DFT results

At the r²SCAN on r²SCAN+rVV10 geometries level, reacted acetone (turned into C3H7O (with H from the slab, on Ru)) on Ru(0001) surface with a monolayer of hydrogen adsorbed at fcc hollow sites (coverage 0.99 per nm²) (remark: other products may be lower) shows a work function of the adsorbate-covered surface of 4.25 eV.